Simulation summary

Task: estimate the LAK on r2SCAN geometries result for an O atom (bonded to 1 In, 1 Ga and 1 Zn; 2.91 Å from the defect) at interstitial H (charge -1; as H on metal; nearest metals In at 1.8 Å, In at 2.2 Å, Ga at 2.9 Å, In at 3.0 Å and Zn at 3.7 Å) in amorphous oxide with a metal composition of In:Ga:Zn = 3:1:1 (remark: such values missed their lab check; a learned potential made the glass; usually not the lowest form at this charge; includes a lasting rearrangement of the glass; the sign means little, as η is near 1).
Answer: electric quadrupole coupling constant C_Q of the O-17 nucleus 3.97 MHz

Q: What does HSE06 on r2SCAN geometries give for an O atom (bonded to 2 Ga and 2 Zn at 1.87 to 2.08 Å) in amorphous oxide with a metal composition of In:Ga:Zn = 1:3:2 (pristine structure from quench run 3) (remark: such values missed their lab check; a learned potential made the glass; the sign means little, as η is near 1)?
A: The electric quadrupole coupling constant C_Q of the O-17 nucleus is 2.45 MHz.